Simulation summary

fluorite calcium difluoride, +0.5% biaxial strain parallel to (111) | r2SCAN meta-GGA | effective mass of electrons 0.56 m_0